Simulation summary

With DFT (r2SCAN), we obtain for YZrO3 [C2, monoclinic] a calculated minimum direct band gap of 0.73 eV.

With r²SCAN+rVV10, we obtain for KHg2SeBr8 [P-1, triclinic] a number of 3p electrons per potassium atom in filled states of 6.0, a potassium 3p band centre (filled states only, valence band top at zero) of -12.46 eV, a number of 5d electrons per mercury atom in filled states of 9.9, a mercury 5d band centre (filled states only, valence band top at zero) of -6.22 eV, a number of 4p electrons per selenium atom in filled states of 3.4 and a number of 4p electrons per bromine atom in filled states of 5.4.

Calculations on Ba5Cd2As4O2 [C2/m, monoclinic] with r²SCAN+rVV10 yield a number of 4p electrons per arsenic atom in filled states of 4.5, an arsenic 4p band centre (filled states only, valence band top at zero) of -2.12 eV, a number of 2p electrons per oxygen atom in filled states of 5.3 and an oxygen 2p band centre (filled states only, valence band top at zero) of -2.57 eV.

With DFT (r2SCAN), we obtain for LaNi6Ge4 [P-6m2, hexagonal] a heat of formation of -0.43 eV per atom.

Calculations on Ni14IrGa [Amm2, orthorhombic] with DFT (r2SCAN) yield a Ga-site Vzz of -5.31 ×10²¹ V/m², an asymmetry parameter of the electric field gradient at Ga of 0.13, an absolute value of the nuclear quadrupole coupling constant of gallium of 21.9 MHz and a position of the highest-frequency peak in the gallium NQR spectrum of 11.0 MHz.

With DFT (r2SCAN), we obtain for Y5PdS4 [C2/m, monoclinic] a free-carrier plasma frequency of 2.78 eV, a vF,rms of 3.84 ×10⁵ m/s, a ρ0 × λ of 27.1 ×10⁻¹⁶ Ω m², a plasma frequency along the direction where it is lowest of 1.93 eV, a highest plasma frequency ωp in any direction of 3.18 eV and a ρλ product along the best axis of 20.9 ×10⁻¹⁶ Ω m².

Calculations on MoRu6Al5 [Immm, orthorhombic] with DFT (r2SCAN) yield an average Mo Bader charge of 0.90 e, an average Ru Bader charge of -1.85 e and an average Al Bader charge of 2.04 e.

With r²SCAN+rVV10, we obtain for C18H20CuN2O4 [P-1] a number of 2p electrons per carbon atom in filled states of 2.8, a carbon 2p band centre (filled states only, valence band top at zero) of -5.35 eV, a number of 2p electrons per oxygen atom in filled states of 4.6 and an oxygen 2p band centre (filled states only, valence band top at zero) of -5.02 eV.

Calculations on CsRbSnI4 [I4mm] with r²SCAN+rVV10 yield a heat of formation of -1.21 eV per atom.

With DFT (r2SCAN), we obtain for NbCoB2 [Pnma, orthorhombic] a C_abs/V of a small sphere in water (400–700 nm) of 13 μm²/μm³ and a C_abs/V of a small sphere in water (700–1350 nm) of 4.5 μm²/μm³.

Calculations on Ba2Sr2Zn3Si5 [P-6m2, hexagonal] with DFT (r2SCAN) yield a PDOS(EF) of barium 5d orbitals per eV per atom of Ba of 0.51, a PDOS(EF) of strontium 4d orbitals per eV per atom of Sr of 0.11, a PDOS(EF) of zinc 3d orbitals per eV per atom of Zn of 0.009 and a PDOS(EF) of silicon 3p orbitals per eV per atom of Si of 0.30.

With hybrid DFT (HSE06), we obtain for Cs3SrMg2H9 [P-3m1, trigonal] a calculated band gap Eg of 3.91 eV.

Calculations on Na2CaF4 [I41/amd, tetragonal] with DFT (r2SCAN) yield a VB1–VB2 splitting of 0.00 eV.

With DFT (r2SCAN), we obtain for Hf3Co6P5 [Pmmn] a free-carrier plasma frequency of 2.11 eV, a vF,rms of 2.11 ×10⁵ m/s, a ρ0 × λ of 26.2 ×10⁻¹⁶ Ω m², a plasma frequency along the direction where it is lowest of 1.57 eV, a highest plasma frequency ωp in any direction of 2.48 eV and a ρλ product along the best axis of 20.6 ×10⁻¹⁶ Ω m².

With DFT (r2SCAN), we obtain for Nb2GaC [R-3m, rhombohedral] a maximum ρλ over the transport axes of 12.5 ×10⁻¹⁶ Ω m².

Calculations on C34H26F2N10O4Pd [P-1, triclinic] with r²SCAN+rVV10 shifted to the HSE06 gap yield a long-wavelength limit of the optical refractive index n∞ of 2.07, a high-frequency relative permittivity of 4.28, an index of refraction at 589 nm of 2.77, a double refraction at long wavelengths of 0.876, a 589 nm birefringence of 2.289 and an E_onset (direct absorption, α = 1/μm) of 2.16 eV.